formula	system	functional	bond length from Ga to the ligand's carboxyl O [Å]	shortest bond length from Ga to water [Å]	longest bond length from Ga to water [Å]
[Ga(C2HO4)(H2O)5]2+ (solvent: water)	octahedral, singlet, ligand bound by 1 carboxyl O, protonated at carboxyl O; ligand, in any protonation state: oxalate	B3LYP-D4/C-PCM with no outer waters	1.949	1.990	2.020